Simulation summary

Calculations on Pt4SSe3Te4 (space group P3m1) with WC yield a near-Fermi-level density of states (DOS, window half-width ≈ 0.4 eV) of 0.349 states/eV per atom.
Calculations on the (111) surface of diamond cubic Si (space group Fd-3m) (18.9 Å film, hydrogen-capped) with DFT-PBE yield a VBM depth below vacuum of 4.73 eV.
With DFT-PBEsol, we obtain for PbCdTe2(11-20) (space group R-3m) (6.5 Å film) an electron affinity (EA) of 4.45 eV.
With PBE+D3(BJ), we obtain for chromium at the tantalum position in TaWS4 (space group P-6m2) (under +1% of biaxial strain in the (0001) plane, 1 in 4) a unit-cell edge length a of 3.260 Å, a lattice constant c of 11.94 Å, an average of the 6 shortest interatomic distances from the doping site of 2.369 Å and a volume change per atom of -0.551 %.
With AM05, we obtain for ordered MnP0.5As0.5(010) (space group Pmc21) (5.9 Å film) a net spin moment of 0.97 μB per atom.
Experiment gives bulk As2Se3 (monoclinic, P21/c) an optical gap of 2.0 eV (single crystal, 10 K, direct-transition fit to absorption edge). Calculations on a two-dimensional crystal of arsenic selenide (space group P21/c) (1 layer) with DFT (LDA) yield a computed band-gap energy of 1.38 eV.
Experiment gives CuCl (F-43m) a band gap of 3.4 eV (0 K). Calculations on wurtzite cuprous chloride (space group P63mc) with DFT-PBEsol yield a computed minimum vertical band gap of 0.972 eV.
Calculations on fluorine at the oxygen position (site 1 of 6) in La3YO6 (space group Pm) (16.7% F) with DFT-PBEsol yield a computed largest spacing between adjacent energy levels near the Fermi level of 3.301 eV and a computed energy separation between the highest filled and lowest empty states of 0.000 eV.
With DFT-r2SCAN, we obtain for TiVGe2Si2(100) (space group C2) (4.2 Å film) a vacuum work function of 4.39 eV.
With DFT-PBEsol, we obtain for a neutral potassium-site vacancy in perovskite potassium magnesium trifluoride (space group Pm-3m) (40-atom cell) (remark: doubtful) a total magnetic moment per cell of 0.204 Bohr magnetons and a maximum atom-resolved spin moment of 0.006 Bohr magnetons.
With GFN1-xTB (tight binding), we obtain for Si2GeC (space group Pm) a near-Fermi-level density of states (DOS, window half-width ≈ 0.4 eV) of 0.097 states/eV per atom and an enthalpy of mixing ΔH_mix from the Pm end members SiGe and SiC of 20.01 meV/atom.
Calculations on HfSnO4(001) (space group P21/c) (5.3 Å film) with DFT-r2SCAN yield a VBM depth below vacuum of 7.14 eV.
With DFT (LDA), we obtain for the (11-20) surface of CoCuAl3 (space group P3m1) (8.1 Å film) (remark: doubtful: it includes the strain energy of another functional's geometry) a surface energy σ of 1.86 J/m^2.
Calculations on a (001) thin film of nickel monosilicide (about 9 Å thick, with Ir for the outermost Ni) with DFT-PBEsol yield a vacuum work function of 4.89 eV.
With DFT-PBEsol, we obtain for CoNiGe2(010) (space group Pmc21) (5.9 Å film) a near-Fermi-level density of states (DOS, window half-width ≈ 0.2 eV) of 0.468 states/eV per atom.
With PET-OMat-S+D3(BJ) (machine-learned potential), we obtain for GeHf4SnN8 (space group Pm) a highest zone-center phonon frequency of the computed cell of 841.4 cm⁻¹.
Calculations on 1T-hafnium disulphide with GLLB-SC yield a directionally averaged hole effective mass (harmonic mean) of 0.859 m0.
When bulk AlAs (zinc blende, F-43m) is measured, the band gap is 2.2 eV (300 K). Calculations on zinc-blende aluminum arsenide(110) (8.0 Å film) with DFT-HSE06 yield a computed band-gap energy of 1.81 eV.
With HSEsol, we obtain for ordered In0.5Ga0.5Sb(11-20) (space group P3m1) (6.7 Å film) a VBM depth below vacuum of 5.35 eV.
Calculations on a two-dimensional crystal of Ge2NCl (space group Pmn21) (2 layers) with DFT (LDA) yield a VBM depth below vacuum of 5.74 eV.
With DFT-r2SCAN, we obtain for Al substituting for Ge (site 2 of 2) in Zr3Ge3N8 (space group C2) (1 in 6) a unit-cell edge length a of 9.705 Å, a b lattice parameter of 7.506 Å, a lattice constant c of 6.759 Å, an average of the 4 shortest interatomic distances from the doping site of 1.952 Å and a volume change per atom of 0.315 %.
With PET-OMAD-S (machine-learned potential), we obtain for B20 cobalt monosilicide(001) (6.6 Å film) a surface energy σ of 2.20 J/m^2.
Calculations on the (11-20) surface of ScZnAlO4 (space group R3m) (8.0 Å film) with DFT-PBE yield a VBM depth below vacuum of 5.76 eV.
Calculations on ordered Sc0.5In0.5N (space group R-3m) with PET-OMat-S (machine-learned potential) yield a second-order elastic constant C44 of 74.37 GPa, a Poisson's ratio νH in the Hill approximation of 0.273, a longitudinal acoustic velocity (polycrystalline average) of 6.899 km/s, a S-wave velocity of the polycrystalline material of 3.856 km/s and a Debye temperature from elastic wave velocities of 554.0 K.